At the r²SCAN+SOC level, Ta₆AgAu₃ (space group Amm2) shows a volume of 17.5 Å^3/atom.

At the r²SCAN+SOC level, HfGaAs (space group P4/nmm) shows a volume of 18.7 Å^3/atom.

At the r²SCAN level, Ca2CrMoO8 (space group I-4m2) shows a volumetric mass density of 3.425 g/cm3, a mean nearest-neighbour distance of 1.823 angstrom, a unit-cell edge length a of 7.318 angstrom, a c of 6.447 angstrom, an average nearest-neighbor distance around Cr (CN = 4) of 1.656 angstrom and an average nearest-neighbor distance around Mo (CN = 4) of 1.767 angstrom.

At the MACE-MPA-0 (machine-learned potential) level, CaPdAl₆ (space group P4/mmm) shows a lowest Γ-point phonon frequency excluding acoustic modes (imaginary reported as negative) of 94.29 1/cm.

According to optB86b-vdW, IrAsTe (space group Pmn21) has a lowest Γ-point phonon frequency excluding acoustic modes (imaginary reported as negative) of 92.69 1/cm.

According to GGA-PBEsol, SrLaSi₄ (space group I4̄m2) (remark: without LO-TO splitting) has a highest Γ-point phonon frequency of 454 1/cm.

According to DFT-LDA, Li₂SnF₆ (lithium hexafluorostannate) (space group P3̄1m) (remark: doubtful: it includes the strain energy of another functional's geometry) has a formation enthalpy of -2.99 eV per atom.

According to r²SCAN, TiV3C2N2 (space group I4/mmm) has a volume of 9.0 Å^3/atom.